{"formula": "amorphous InGaZnO4", "case": "Ga atom (bonded to 4 O; 2.71 Å from the defect) at an O vacancy (charge +2; the missing O was bonded to 1 In and 2 Ga; nearest metals In at 2.1 Å, Ga at 2.6 Å, Ga at 2.7 Å, Ga at 2.8 Å and Zn at 3.0 Å)", "xc": "r2SCAN", "remark": "such values missed their lab check; a learned potential made the glass; includes a lasting rearrangement of the glass", "quadrupole coupling C_Q of ⁷¹Ga [MHz]": 25.8, "field-gradient asymmetry η": 0.31}